Calculations on Ag2 Na1 Sr1 Te4 in I4mm with r²SCAN+rVV10 yield a main component V_zz of the EFG tensor at Na of 0.39 ×10²¹ V/m², an EFG asymmetry (Na) of 0.00, a magnitude of e²qQ/h at the Na site of 0.991 MHz, a highest NQR transition frequency for Na of 0.495 MHz, a main component V_zz of the EFG tensor at Ag of 3.48 ×10²¹ V/m² and an EFG asymmetry (Ag) of 0.67.

Calculations on Cu2 F2 Se1 Sr2 Te1 in P4mm with r2SCAN yield a main component V_zz of the EFG tensor at Se of -3.36 ×10²¹ V/m², an EFG asymmetry (Se) of 0.00, a main component V_zz of the EFG tensor at F of 0.36 ×10²¹ V/m² and an EFG asymmetry (F) of 0.79.

Calculations on La1 Mg8 Sr3 in R3m with r2SCAN yield a main component V_zz of the EFG tensor at La of -0.90 ×10²¹ V/m², an EFG asymmetry (La) of 0.00, a magnitude of e²qQ/h at the La site of 4.48 MHz and a highest NQR transition frequency for La of 0.961 MHz.

Calculations on Co2 In2 Ir2 Mn1 Ti1 in P-4m2 with r2SCAN yield a main component V_zz of the EFG tensor at Ti of 0.30 ×10²¹ V/m², an EFG asymmetry (Ti) of 0.00, a magnitude of e²qQ/h at the Ti site of 1.78 MHz, a highest NQR transition frequency for Ti of 0.382 MHz, a main component V_zz of the EFG tensor at Mn of -0.24 ×10²¹ V/m² and an EFG asymmetry (Mn) of 0.00.

Calculations on I1 Sb2 Te1 in R-3m with r²SCAN+rVV10 yield a main component V_zz of the EFG tensor at Te of -4.47 ×10²¹ V/m², an EFG asymmetry (Te) of 0.00, a main component V_zz of the EFG tensor at I of 17.5 ×10²¹ V/m², an EFG asymmetry (I) of 0.00, a magnitude of e²qQ/h at the I site of 292 MHz and a highest NQR transition frequency for I of 87.5 MHz.

Calculations on BiPt2Te3 in P-3m1 with r²SCAN+rVV10 yield a main component V_zz of the EFG tensor at Bi of 24.0 ×10²¹ V/m², an EFG asymmetry (Bi) of 0.00, a magnitude of e²qQ/h at the Bi site of 245 MHz, a highest NQR transition frequency for Bi of 40.8 MHz, a main component V_zz of the EFG tensor at Te of -4.65 ×10²¹ V/m² and an EFG asymmetry (Te) of 0.32.

Calculations on Cl1 La3 O8 Si2 in C2/c with r2SCAN yield a main component V_zz of the EFG tensor at Si of -1.67 ×10²¹ V/m², an EFG asymmetry (Si) of 0.39, a main component V_zz of the EFG tensor at Cl of -2.80 ×10²¹ V/m², an EFG asymmetry (Cl) of 0.13, a magnitude of e²qQ/h at the Cl site of 5.53 MHz and a highest NQR transition frequency for Cl of 2.77 MHz.

Calculations on NaPF6 in Fm-3m with r2SCAN yield a main component V_zz of the EFG tensor at Na of 0.00 ×10²¹ V/m², a main component V_zz of the EFG tensor at P of 0.00 ×10²¹ V/m², a main component V_zz of the EFG tensor at F of 19.9 ×10²¹ V/m² and an EFG asymmetry (F) of 0.00.

Calculations on Cl4 Co1 Li1 Na1 in C2 with r²SCAN+U+rVV10 yield a main component V_zz of the EFG tensor at Na of -0.50 ×10²¹ V/m², an EFG asymmetry (Na) of 0.11, a magnitude of e²qQ/h at the Na site of 1.25 MHz, a highest NQR transition frequency for Na of 0.626 MHz, a main component V_zz of the EFG tensor at Li of -0.115 ×10²¹ V/m² and an EFG asymmetry (Li) of 0.29.

Calculations on In2 Pd1 Rh3 Y2 in P3m1 with r2SCAN yield a main component V_zz of the EFG tensor at Pd of -2.95 ×10²¹ V/m², an EFG asymmetry (Pd) of 0.00, a magnitude of e²qQ/h at the Pd site of 47.1 MHz and a highest NQR transition frequency for Pd of 14.1 MHz.

Calculations on Ce2 Rb1 Se3 in P63/mmc with r²SCAN+rVV10 yield a main component V_zz of the EFG tensor at Rb of -5.05 ×10²¹ V/m², an EFG asymmetry (Rb) of 0.00, a magnitude of e²qQ/h at the Rb site of 16.3 MHz and a highest NQR transition frequency for Rb of 8.16 MHz.

Calculations on P1 Se2 Y4 in R-3m with r²SCAN+rVV10 yield a main component V_zz of the EFG tensor at P of 0.72 ×10²¹ V/m², an EFG asymmetry (P) of 0.00, a main component V_zz of the EFG tensor at Se of 0.70 ×10²¹ V/m² and an EFG asymmetry (Se) of 0.00.